Calculated properties

Q: What does HSE06 on r2SCAN geometries give for an O atom (neighbours Zn at 1.91 Å (which has 4 O), Zn at 1.93 Å (4 O), In at 2.15 Å (5 O); 3.14 Å from the defect) at an O vacancy (charge +2; the missing O was bonded to 1 In and 3 Zn; nearest metals Zn at 2.5 Å, In at 2.8 Å, Zn at 2.9 Å, Zn at 3.0 Å and Zn at 3.1 Å) in amorphous In-Zn oxide (In:Zn = 1:2) (remark: such values missed their lab check; a learned potential made the glass)?
A: The ¹⁷O quadrupolar coupling constant C_Q is 5.50 MHz and the quadrupole asymmetry parameter η is 0.51.

Task: estimate the HSE06 on r2SCAN geometries result for an O atom (bonded to 3 In; to 4 In without the defect; 2.73 Å from the defect) at an O vacancy holding one H (charge -1; as H on metal; the missing O was bonded to 4 In; nearest metals In at 1.7 Å, In at 2.3 Å, In at 2.4 Å, In at 2.7 Å and In at 3.2 Å) in amorphous In-Ga oxide (In:Ga = 3:1) (remark: such values missed their lab check; a learned potential made the glass; it may ionize in a larger cell; metals trap two of the electrons, and in HSE06 such forms are almost never as stable as charge +1; the sign means little, as η is near 1).
Answer: ¹⁷O quadrupolar coupling constant C_Q -3.11 MHz

Q: What does DFT-r2SCAN give for an O atom (bonded to 1 In and 3 Zn; 3.67 Å from the defect) at interstitial H (charge -1; as H on metal; nearest metals In at 1.9 Å, In at 2.0 Å, In at 2.9 Å, Zn at 3.1 Å and Zn at 3.4 Å) in non-crystalline In-Zn oxide of metal composition In:Zn = 5:1 (remark: such values missed their lab check; a learned potential made the glass; usually not the lowest form at this charge)?
A: The ¹⁷O quadrupolar coupling constant C_Q is 1.90 MHz and the quadrupole asymmetry parameter η is 0.76.

Q: What does HSE06 on r2SCAN geometries give for an O atom (bonded to 1 In and 2 Ga; 2.87 Å from the defect) at interstitial H (charge +1; as a hydroxyl; nearest metals Ga at 2.4 Å, In at 2.8 Å, Ga at 2.8 Å, Ga at 3.0 Å and In at 3.1 Å) in amorphous In-Ga-Zn oxide (In:Ga:Zn = 1:4:1) (remark: such values missed their lab check; a learned potential made the glass)?
A: The ¹⁷O quadrupolar coupling constant C_Q is 5.69 MHz.

Q: What does DFT-r2SCAN give for an O atom (bonded to 4 In; 2.82 Å from the defect) at interstitial H (charge +1; as a hydroxyl; nearest metals In at 2.4 Å, In at 2.4 Å, In at 2.5 Å, In at 2.7 Å and In at 3.5 Å) in amorphous In2O3 (a-In2O3) (remark: such values missed their lab check; a learned potential made the glass; the structure isn't a minimum in HSE06)?
A: The ¹⁷O quadrupolar coupling constant C_Q is -1.52 MHz and the quadrupole asymmetry parameter η is 0.77.

Q: What does DFT-r2SCAN give for an O atom (bonded to 2 In and 2 Zn; 2.80 Å from the defect) at an O vacancy (charge 0; the missing O was bonded to 2 In, 1 Ga and 1 Zn; nearest metals In at 1.7 Å, In at 1.9 Å, Zn at 2.6 Å, Ga at 3.2 Å and Ga at 3.3 Å) in amorphous In-Ga-Zn oxide (In:Ga:Zn = 5:1:3) (remark: such values missed their lab check; a learned potential made the glass)?
A: The ¹⁷O quadrupolar coupling constant C_Q is 2.91 MHz and the quadrupole asymmetry parameter η is 0.06.

Q: What does LAK on r2SCAN geometries give for an O atom (bonded to 2 Ga and 1 Zn; 3.15 Å from the defect) at interstitial H (charge -1; as a hydroxyl; nearest metals Zn at 2.2 Å, Zn at 2.3 Å, Zn at 2.4 Å, Zn at 2.5 Å and Zn at 2.8 Å) in non-crystalline Ga-Zn oxide of metal composition Ga:Zn = 1:1 (remark: such values missed their lab check; a learned potential made the glass; metals trap two of the electrons; includes a lasting rearrangement of the glass)?
A: The ¹⁷O quadrupolar coupling constant C_Q is 4.94 MHz.

Q: What does DFT-r2SCAN give for an O atom (bonded to 3 Ga; 2.43 Å from the defect) at an O vacancy with one H 3.2 Å away (charge -1; as H on metal; the missing O was bonded to 3 Ga; the metals nearest to the vacant site are Ga at 1.6 Å, In at 1.8 Å, Ga at 2.1 Å, Ga at 3.1 Å and Ga at 3.4 Å) in non-crystalline In-Ga oxide of metal composition In:Ga = 1:5 (remark: such values missed their lab check; a learned potential made the glass; metals trap two of the electrons, and in HSE06 such forms are almost never as stable as charge +1)?
A: The ¹⁷O quadrupolar coupling constant C_Q is 6.44 MHz and the quadrupole asymmetry parameter η is 0.18.

Q: What does HSE06 on r2SCAN geometries give for an O atom (neighbours In at 2.03 Å (which has 4 O), Zn at 2.05 Å (5 O), In at 2.09 Å (4 O); 2.8 Å from the defect) at an O vacancy holding one H (charge +1; as H on metal; the missing O was bonded to 4 In; nearest metals In at 2.1 Å, In at 2.3 Å, In at 2.5 Å, In at 2.6 Å and Ga at 3.3 Å) in amorphous In-Ga-Zn oxide (In:Ga:Zn = 4:1:1) (remark: such values missed their lab check; a learned potential made the glass)?
A: The ¹⁷O quadrupolar coupling constant C_Q is 6.23 MHz and the quadrupole asymmetry parameter η is 0.47.

Task: estimate the DFT-r2SCAN result for an O atom (bonded to 2 In, 1 Ga and 1 Zn at 1.87 to 2.20 Å) in amorphous indium gallium zinc oxide with an atomic ratio of In:Ga:Zn = 2:1:3 (defect-free, melt-quenched sample 4) (remark: such values missed their lab check; a learned potential made the glass).
Answer: ¹⁷O quadrupolar coupling constant C_Q 2.65 MHz and quadrupole asymmetry parameter η 0.86

Task: estimate the HSE06 on r2SCAN geometries result for an O atom (bonded to 2 Ga and 1 Zn; 2.76 Å from the defect) (the lower in coupling of 2 such) at an O vacancy holding one H (charge -1; as H on metal; the missing O was bonded to 2 Ga and 1 Zn; nearest metals Zn at 1.8 Å, Ga at 1.8 Å, Ga at 2.4 Å, Ga at 3.0 Å and Ga at 3.2 Å) in non-crystalline Ga-Zn oxide of metal composition Ga:Zn = 2:1 (remark: such values missed their lab check; a learned potential made the glass; it may ionize in a larger cell; metals trap two of the electrons).
Answer: ¹⁷O quadrupolar coupling constant C_Q 4.38 MHz

Task: estimate the HSE06 on r2SCAN geometries result for an O atom (bonded to 3 In and 1 Zn at 2.07 to 2.32 Å) in non-crystalline In-Zn oxide of metal composition In:Zn = 2:1 (defect-free, melt-quenched sample 7) (remark: such values missed their lab check; a learned potential made the glass).
Answer: ¹⁷O quadrupolar coupling constant C_Q -4.07 MHz

Task: estimate the DFT-r2SCAN result for an O atom (bonded to 2 In, 1 Ga and 1 Zn at 1.99 to 2.24 Å) in amorphous indium gallium zinc oxide with an atomic ratio of In:Ga:Zn = 3:2:1 (defect-free, melt-quenched sample 4) (remark: such values missed their lab check; a learned potential made the glass).
Answer: ¹⁷O quadrupolar coupling constant C_Q 2.26 MHz and quadrupole asymmetry parameter η 0.25

Q: What does DFT-r2SCAN give for an O atom (bonded to 1 In, 1 Ga and 2 Zn; 3.57 Å from the defect) at interstitial H (charge +1; as a hydroxyl; nearest metals Ga at 2.4 Å, Zn at 2.5 Å, In at 2.9 Å, Zn at 3.0 Å and Ga at 3.3 Å) in amorphous InGaZnO4 (cooled at 3 K/ps) (remark: such values missed their lab check; a learned potential made the glass)?
A: The ¹⁷O quadrupolar coupling constant C_Q is 3.42 MHz and the quadrupole asymmetry parameter η is 0.72.

Task: estimate the DFT-r2SCAN result for an O atom (bonded to 3 Ga at 1.85 to 2.00 Å) in amorphous indium gallium zinc oxide with an atomic ratio of In:Ga:Zn = 2:3:1 (defect-free, melt-quenched sample 4) (remark: such values missed their lab check; a learned potential made the glass).
Answer: ¹⁷O quadrupolar coupling constant C_Q 5.87 MHz and quadrupole asymmetry parameter η 0.21

Q: What does HSE06 on r2SCAN geometries give for an O atom (bonded to 2 In and 2 Zn at 1.96 to 2.35 Å) in amorphous In-Zn oxide (In:Zn = 1:5) (defect-free, quenched sample 6) (remark: such values missed their lab check; a learned potential made the glass)?
A: The ¹⁷O quadrupolar coupling constant C_Q is -2.63 MHz.